| compound | space group | system | theory | result |
|---|---|---|---|---|
| MgHgTe2 | I-42d, #122 | carriers: holes | PBEsol, with the gap widened to HSE06's | high-frequency dielectric constant with the band gap corrected to the HSE06 value 7.4; static permittivity ε_s (HSE06-corrected band gap) 12.7 |
| SrY2O2(105) surface | I4/mmm, #139 | - | r2SCAN+rVV10 | specific surface energy 0.80 J/m² |